First-principles data

β-Si3N4 [P63/m], Ir on Si's site, net spin 0 μB at charge +1 and 1 μB at charge 0
functional: HSE06
remark: such energies were too low in their lab check
Eem^vert (e⁻ capture, initial q = +1): 3.39 eV
vertical optical ionization energy, electron to the conduction band, initial charge state 0: 4.90 eV
vertical PL energy, valence band hole captured by the defect at q = 0: 0.87 eV
vertical photoionization energy for hole emission from charge state +1: 2.38 eV

m-HfO₂, Zr-vacancy pair (Zr_Hf–V_O), O site surrounded by 4 Hf atoms averaging 2.20 Å away, m_tot(q = -1) = 1 μB, m_tot(q = -2) = 0 μB
functional: DD-r2SCAN
remark: the spin is unsure; the host also self-traps holes; such values missed their lab check
vertical PL energy, valence band hole captured by the defect at q = -2: 5.42 eV

InGaZnO₄ [#10], substitutional Li on the Zn site (Li_Zn), ordered-cation model, N↑ − N↓ equivalent to 2 μB at q = +1 and 1 μB at q = 0
functional: HISS
remark: such values missed their lab check
Eem^vert (e⁻ capture, initial q = +1): 1.91 eV
vertical photoionization energy for hole emission from charge state +1: 2.14 eV

m-ZrO₂, substitutional Te on the O site (Te_O), O sublattice position coordinated by 3 Zr atoms, mean separation 2.09 Å, total spin magnetization 0 μB (charge state +2), 1 μB (charge state +1), metastable state of the +1 defect
functional: r2SCAN
remark: it has rearranged away from the named sites; one charge is never the lowest (negative U); such energies were too low in their lab check
Eem^vert (e⁻ capture, initial q = +2): 0.17 eV
vertical optical ionization energy, electron to the conduction band, initial charge state +1: 2.99 eV

4H-SiC [#186], substitutional Ca on the Si site (Ca_Si), at the k site of Si, total magnetic moment 2 μ_B for q = 0 and 1 μ_B for q = -1
functional: HISS
remark: the spin is unsure; such values missed their lab check
Eem^vert (e⁻ capture, initial q = 0): 1.79 eV
vertical optical ionization energy, electron to the conduction band, initial charge state -1: 2.80 eV
vertical PL energy, valence band hole captured by the defect at q = -1: 0.89 eV
vertical photoionization energy for hole emission from charge state 0: 1.89 eV

beta-Ga2O3 [C2/m], N on O's site, on the O site with 4 Ga neighbours at a mean 2.01 Å, net spin 1 μB at charge 0 and 0 μB at charge -1, in a metastable form at charge 0
functional: HISS
remark: the host also self-traps holes; such values missed their lab check
vertical PL energy, valence band hole captured by the defect at q = -1: 0.96 eV
vertical photoionization energy for hole emission from charge state 0: 4.20 eV

GaN, Mo in an interstitial position (Moᵢ), overall spin moment 2 μB when the defect charge is +4, 3 μB when it is +3, metastable arrangement when it is +4
functional: HSE06
remark: such energies were too low in their lab check
Eem^vert (e⁻ capture, initial q = +4): 1.98 eV
vertical photoionization energy for hole emission from charge state +4: 1.24 eV

α-Al₂O₃, substitutional P on the Al site (P_Al), spin magnetic moments of 1 and 0 μB in charge states -1 and -2, respectively
functional: DD-r2SCAN
remark: such values missed their lab check
Eem^vert (e⁻ capture, initial q = -1): 1.00 eV
vertical optical ionization energy, electron to the conduction band, initial charge state -2: 4.94 eV
vertical PL energy, valence band hole captured by the defect at q = -2: 5.21 eV
vertical photoionization energy for hole emission from charge state -1: 9.15 eV

c-In₂O₃, substitutional Be on the In site (Be_In), In site surrounded by 6 O atoms averaging 2.19 Å away, m_tot(q = +1) = 2 μB, m_tot(q = 0) = 1 μB
functional: HSE06
remark: the same atoms are lower as another defect; such energies were too low in their lab check
Eem^vert (e⁻ capture, initial q = +1): 0.63 eV

Si, Sc on a lattice site (Sc_Si), spin magnetic moments of 1 and 0 μB in charge states 0 and -1, respectively
functional: DD-r2SCAN
remark: such values missed their lab check
Eem^vert (e⁻ capture, initial q = 0): 0.58 eV
vertical photoionization energy for hole emission from charge state 0: 0.57 eV

zinc-blende SiGe, C-vacancy pair (C_Si–V_Si), alloy with ordered site occupancy, spin-only moment 0 μ_B at charge state 0, 1 μ_B at charge state -1
functional: HISS
remark: the same atoms are lower as another defect; the spin is unsure; such values missed their lab check
Eem^vert (e⁻ capture, initial q = 0): 0.52 eV
vertical optical ionization energy, electron to the conduction band, initial charge state -1: 0.81 eV
vertical PL energy, valence band hole captured by the defect at q = -1: 0.54 eV
vertical photoionization energy for hole emission from charge state 0: 0.83 eV

HfZrO4 [Pc], vacancy of Zr, net spin 1 μB at charge -1 and 0 μB at charge -2
functional: DD-r2SCAN
remark: the host also self-traps holes; such values missed their lab check
vertical PL energy, valence band hole captured by the defect at q = -2: 0.66 eV
vertical photoionization energy for hole emission from charge state -1: 3.83 eV